Simulation summary

## amorphous InGaZnO4, O atom (bonded to 3 Ga and 1 Zn; 2.77 Å from the defect) at an O vacancy (charge 0; the missing O was bonded to 1 In, 2 Ga and 1 Zn; nearest metals In at 1.6 Å, Zn at 2.0 Å, Ga at 2.3 Å, Ga at 2.5 Å and Ga at 2.8 Å)
DFT (r2SCAN) results
remark: such values missed their lab check; a learned potential made the glass
quadrupole coupling C_Q of ¹⁷O: -3.21 MHz
field-gradient asymmetry η: 0.66